Computed values

Q: What does r²SCAN give for an O atom (bonded to 3 In and 1 Ga at 2.10 to 2.19 Å) in amorphous ternary oxide containing indium and gallium in a mole ratio of 3 to 1 (sample 4, generated by quenching, no defect introduced) (remark: such values missed their lab check; a learned potential made the glass)?
A: The quadrupole coupling C_Q of ¹⁷O is -1.50 MHz and the field-gradient asymmetry η is 0.71.

Task: estimate the HSE result for the complex formed by F at an interstitial site and a F atom occupying an O lattice site in monoclinic hafnium oxide (#14) (charge -1, spin 1/2, on the O site with 3 Hf at a mean 2.08 Å, about C1 symmetry, nucleus: F with 3 Hf at 2.19 to 2.65 Å, 1 F at 2.23 Å and 3 O at 2.35 to 2.47 Å, part of the defect, 2.65 Å from the atom with the most spin) (remark: in a test radical the isotropic part was over 25% off the all-electron value).
Answer: isotropic ¹⁹F hyperfine coupling a 26.7 MHz and axial ¹⁹F hyperfine coupling b (A∥ = a + 2b) 2.71 MHz

Q: What does GGA-PBEsol give for polar orthorhombic (Pca21) Hf$_{0.5}$Zr$_{0.5}$O$_{2}$ with La on 6.25% of the cation sites and Ta on 6.25% of the cation sites (unstressed, one Hf$_{14}$Zr$_{14}$La$_{2}$Ta$_{2}$O$_{64}$ SQS, uniform polarization inversion, polar → tetragonal → reversed polar) (remark: not checked against measurements)?
A: The switching barrier is 38.1 meV per formula unit, the energy of the reversed state relative to the start, with the dopants left in place is -6.2 meV per formula unit and the spontaneous polarization (half the charge switched along c) is 51.9 μC/cm².

Task: estimate the r²SCAN result for wurtzite GaN with Sc on 50% of the cation sites ((0001) film at +2% biaxial strain, one quasi-random Ga24Sc24N48 cell, uniform polarization reversal through the layered hexagonal structure).
Answer: spontaneous polarization (half the charge switched along c) 85.7 μC/cm²

Q: What does LAK on r2SCAN geometries give for a Zn atom (bonded to 5 O; 2.39 Å from the defect) at interstitial H (charge -1; as a hydroxyl; nearest metals Zn at 2.4 Å, Ga at 2.4 Å, Ga at 2.9 Å, Ga at 3.1 Å and Ga at 3.6 Å) in amorphous ternary oxide containing gallium and zinc in a mole ratio of 5 to 1 (remark: such values missed their lab check; a learned potential made the glass; metals trap two of the electrons, and in HSE06 such forms are almost never as stable as charge +1; includes a lasting rearrangement of the glass)?
A: The quadrupole coupling C_Q of ⁶⁷Zn is 9.4 MHz.

Q: What does RPBE//r2SCAN+rVV10 give for the etch step (*O)3Si(OH) + HF(g) + HF(g) → (*O)2SiF(OH) + *OH + HF(g) (HF breaking the Si-O back bond, with a second HF as the proton's relay) on amorphous SiO$_{2}$ with an OH coverage of 4.1 nm⁻² (at one SiO₄ unit with initial-state Si–O distances of 1.59, 1.61, 1.64 and 1.65 Å, lateral cell area 1.45 nm²) (remark: not checked against measurements; a better way to the gas may need less; one patch of a glass that a learned potential made; one site of one small amorphous model; the surface is metastable, as it has a lower form)?
A: The desorption energy of the gaseous product is 0.08 eV.

Q: What does PBE0-D3(BJ)/SMD//B3LYP-D4 with no outer waters give for the aqueous conversion of [Zn(C2O4)(OH)(H2O)2]⁻ (distorted trigonal bipyramidal, singlet, ligand bound by 2 carboxyl O) to [Zn(C2O4)(OH)(H2O)]⁻ (tetrahedral, singlet, ligand bound by 2 carboxyl O) (balanced by liquid water; ligand, in any protonation state: oxalate) (remark: not checked against measurements)?
A: The standard Gibbs energy change at 25 °C is -6.0 kJ/mol.

Q: What does r2SCAN-D4/SMD//B3LYP-D4 with no outer waters give for the aqueous conversion of [SnCl(H2O)5]³⁺ (octahedral, singlet) to [SnCl(H2O)6]³⁺ (pentagonal bipyramidal, singlet) (water gained or lost referenced to the liquid) (remark: not checked against measurements)?
A: The standard Gibbs energy change at 25 °C is 8.5 kJ/mol.

Q: What does RPBE//rev-vdW-DF2 give for the reaction CH3C(CH3)CHC(CH3)CH3* → Hdmpd* + H* on Ru(0001) (Hdmpd: 2,4-dimethyl-1,3-pentadiene) (remark: not checked against measurements)?
A: The reaction energy (each species adsorbed separately) is -0.36 eV.

Q: What does scalar-relativistic r2SCAN give for an isolated neutral Ir–Pt atom pair (lowest-energy state found, separate α and β spatial orbitals) (remark: spin-contaminated, so the true ground state's may differ)?
A: The net number of unpaired spins (0.7 Å apart) is 1.

Task: estimate the HSE result for an Si2=N• dangling bond near the Si$_{3}$N$_{4}$/Si(001) interface (1.6 Å into the amorphous Si3N4 from interface 2, total charge +1, reaction: N-H → bare N + H in a nearby bond) (remark: one path at one site in one model; a carrier stays in the bands, so the reacting atoms have another charge; not checked against measurements).
Answer: forward barrier 3.26 eV

Task: estimate the RPBE on r2SCAN+rVV10 geometries result for a zero-bias MIM junction of FE Hf$_{0.5}$Zr$_{0.5}$O$_{2}$(111) (Pca2_1) with Ru(0001) on both sides (6 cation planes thick, ordered alloy, hcp Ru strained to fit the film, abrupt single-domain model, polarization counted from cubic fluorite, with 1/2 O removed and 1/2 F added for each outermost cation at its top interface, polarized away from the top interface) (remark: not checked against measurements; includes any change in the interface's reconstruction).
Answer: energy change from the stoichiometric interface (relative to O2 and F2 at 0 K, uncorrected) 0.00 eV per O replaced

Task: estimate the r2SCAN+rVV10 result for the reaction Al* + 3 CH3OH(g) → Al vacancy holding 3 H + Al(OCH3)3(g) at a top Al atom (originally bonded to 3 O) on pristine α-Al$_{2}$O$_{3}$(0001) (1.37 nm^2 surface supercell) (remark: this method missed its lab check on which materials etch).
Answer: overall reaction energy per atom removed -0.46 eV

Q: What does ωB97M-V/SMD//B3LYP-D4 with no outer waters give for the aqueous conversion of [Cu(C4H5NO4)(H2O)]⁻ (distorted T-shaped, singlet, ligand bound by 1 amine N and 1 carboxyl O) to [Cu(C4H6NO4)(OH)]⁻ (linear, singlet, ligand bound by 1 carboxyl O, protonated at amine N) (balanced by liquid water; ligand, in any protonation state: iminodiacetate) (remark: not checked against measurements)?
A: The standard Gibbs energy change at 25 °C is 16.3 kJ/mol.

Task: estimate the PBEsol + non-self-consistent spin-orbit coupling on rescaled r2SCAN geometries result for an unsupported 0.67-nm-thick nanosheet with (111) faces, made of iridium (#225) (3 atomic layers thick, top surface covered by an ordered chlorine overlayer at 7.8 atoms nm⁻², T = 300 K, current ∥ [1$\bar{2}$1]) (remark: not checked against measurements; the adsorbed atoms are so close that they probably repel and overlap).
Answer: ballistic conductance per width (Fermi level shifted by -0.2 eV) 13.7 G₀/nm, ballistic conductance per width (Fermi level shifted by -0.1 eV) 13.9 G₀/nm, ballistic conductance per width (Fermi level shifted by +0.1 eV) 13.4 G₀/nm and ballistic conductance per width (Fermi level shifted by +0.2 eV) 13.2 G₀/nm

Q: What does r2SCAN+rVV10 give for polar orthorhombic (Pca21) Hf0.5Zr0.5O2 with Y on 12.5% of the cation sites and compensating vacancies on 3.12% of the O sites ((001) film at -2% biaxial strain, one quasi-random Hf14Zr14Y4O62 cell)?
A: The mean Born effective charge of Y is 3.96 e, the mean Born effective charge of Hf is 5.16 e, the mean Born effective charge of Zr is 5.28 e and the mean Born effective charge of O is -2.61 e.